optB88-vdW//rev-vdW-DF2 run on CH3OH* dissociation to CH3O* and H* on the Ru(0001) surface at a Cp precoverage of 1.9 nm⁻², 1.59 nm² cell (remark: the same calculation in rev-vdW-DF2 missed its lab check on clean surfaces' barriers; any barrier to entering the layer is left out) finished: Ea,app (from the gas-phase reactant) = -0.11 eV
optB88-vdW//rev-vdW-DF2 run on elementary step Mo((CH3)3CN)2(N(CH3)2)2(ads) → Mo(CH3C(CH2)(CH3)N)((CH3)3CN)(N(CH3)2)2(ads) + H(ads) on CO-precovered Mo(110) (4.6 CO nm⁻²), 1.75 nm² cell (remark: the same calculation in rev-vdW-DF2 missed its lab check on clean surfaces' barriers; any barrier to entering the layer is left out) finished: Ea,app (from the gas-phase reactant) = -4.18 eV